Computed values

[revTPSS] Si₂S₃O [No. 5] (remark: doubtful: it includes the strain energy of another functional's geometry): alloy formation enthalpy from the I4̄2d parent compounds SiS₂ and SiO₂ = 65.63 meV atom⁻¹
[BLYP] SiSO [No. 24] (remark: doubtful: it includes the strain energy of another functional's geometry): alloy formation enthalpy from the I4̄2d parent compounds SiS₂ and SiO₂ = 97.86 meV atom⁻¹